Simulation summary

monoclinic Hf2Nb3C2N3 (space group C2/m) by MVS => density of states within about 0.2 eV of the Fermi level 0.338 states/eV per atom
TiAu2 (space group I4/mmm), (101) surface, 9.5 Å film by HISS => calculated band gap 0.00 eV
trigonal Pt7Ag2 (space group P-31m) by PET-MAD-S 1.6 (machine-learned potential) => formation energy -0.01 eV per atom
hexagonal W3PN2 (space group P-62c) by vdW-DF2 => density of states within about 0.4 eV of the Fermi level 0.506 states/eV per atom
tetragonal ScSbTe (space group I4/mmm), (100) surface, 6.2 Å film by r²SCAN => surface energy 0.74 J/m²
rhombohedral Au4Zn (space group R-3m), (10-11) surface, 10.0 Å film by r2SCAN+D4 => work function 4.80 eV
triclinic Zr13V2Ni12Al3 (space group P1), close pair by r²SCAN (remark: doubtful: it includes the strain energy of another functional's geometry) => interaction energy of the pair (negative for attraction) 0.412 eV
Sc2InN3 (space group Pmmn), (100) surface, 9.6 Å film by BEEF-vdW => electron affinity 3.98 eV